{"formula": "potassium tritelluride", "sg": "Pnma, No. 62", "case": "at 300 K", "xc": "r2SCAN+rVV10", "lattice thermal conductivity [W/(m K)]": 0.54, "isotopically pure lattice thermal conductivity [W/(m K)]": 0.54, "lattice thermal conductivity in 100 nm grains [W/(m K)]": 0.46, "lattice thermal diffusivity [mm²/s]": 0.48, "isochoric heat capacity [MJ/(m³ K)]": 1.11, "heat capacity weighted anharmonic linewidth percent of frequency": 4.9}
{"formula": "ZnCoO₃", "sg": "C2/c, No. 15", "case": "at 600 K", "xc": "r2SCAN+U", "lattice thermal conductivity (a) [W/(m K)]": 3.5, "lattice thermal conductivity (b) [W/(m K)]": 5.3, "lattice thermal conductivity (c) [W/(m K)]": 6.2}